formula; symmetry; functional; result
cubic Yb2MnH6; No. 225; r²SCAN; "⟨V_Bader⟩(Yb) 14.4 Å^3; ⟨V_Bader⟩(Mn) 10.9 Å^3; ⟨V_Bader⟩(H) 7.0 Å^3"
orthorhombic Rb3CoO2; No. 62; r²SCAN; "⟨V_Bader⟩(Rb) 27.4 Å^3; ⟨V_Bader⟩(Co) 28.3 Å^3; ⟨V_Bader⟩(O) 17.9 Å^3"
tetragonal CoPd2Pt9; No. 123; r²SCAN; "⟨V_Bader⟩(Co) 9.6 Å^3; ⟨V_Bader⟩(Pd) 13.5 Å^3; ⟨V_Bader⟩(Pt) 15.9 Å^3"
monoclinic C6H8CoO4; No. 15; r²SCAN+rVV10; "⟨V_Bader⟩(Co) 9.0 Å^3; ⟨V_Bader⟩(H) 7.1 Å^3; ⟨V_Bader⟩(C) 7.2 Å^3; ⟨V_Bader⟩(O) 14.0 Å^3"
orthorhombic La5SnBi2; No. 55; r²SCAN+rVV10; "⟨V_Bader⟩(La) 28.4 Å^3; ⟨V_Bader⟩(Sn) 44.0 Å^3; ⟨V_Bader⟩(Bi) 44.7 Å^3"
trigonal VFeSb; No. 164; r²SCAN; "⟨V_Bader⟩(V) 11.9 Å^3; ⟨V_Bader⟩(Fe) 13.1 Å^3; ⟨V_Bader⟩(Sb) 23.5 Å^3"
tetragonal LiCe5S8; No. 82; r²SCAN; "⟨V_Bader⟩(Li) 4.5 Å^3; ⟨V_Bader⟩(Ce) 19.5 Å^3; ⟨V_Bader⟩(S) 27.3 Å^3"
SrLa2Co; R3m; r²SCAN; "⟨V_Bader⟩(La) 36.3 Å^3; ⟨V_Bader⟩(Co) 26.6 Å^3"